## melt-quenched amorphous InGaZnO4 (quench rate 3 K/ps), O atom (bonded to 2 In, 1 Ga and 1 Zn; to 1 In, 1 Ga and 1 Zn without the defect; 3.52 Å from the defect) at an O vacancy holding two H (charge +2; as one H on metal and a hydroxyl; the missing O was bonded to 1 In, 1 Ga and 1 Zn; nearest metals In at 2.0 Å, Ga at 2.0 Å, Zn at 2.5 Å, Zn at 2.9 Å and Ga at 2.9 Å)
HSE06 on r2SCAN geometries results
remark: such values missed their lab check; a learned potential made the glass
NQCC C_Q for ¹⁷O: 1.86 MHz